{"formula": "otherwise Cl-covered Si(001)-2×1", "case": "reaction SiCl2(g) → SiCl2* (addition to dangling bonds; the Si atom bridges the two sites) at the two atoms of one dimer (bare Si and bare Si), 2.36 nm² cell", "xc": "HSE06-D3(BJ)//r²SCAN+rVV10", "remark": "not checked against measurements; one of the step's bonds has already formed", "adsorption energy before reaction (negative if bound) [eV]": -1.79}
{"formula": "hydroxylated α-cristobalite SiO2(101) with 4.9 single silanols per nm²", "case": "reaction O-H* + SiMe2(NMe2)2 → O-SiMe2(NMe2)* + HNMe2 (first ligand exchange), 1.63 nm² slab cell", "xc": "r²SCAN+rVV10", "remark": "not checked against measurements", "adsorption energy before reaction (negative if bound) [eV]": -1.00, "reaction energy (from the separated reactants to the separated products) [eV]": -0.97, "reaction energy (from the separated reactants to the separated products, at the best site found) [eV]": -1.34}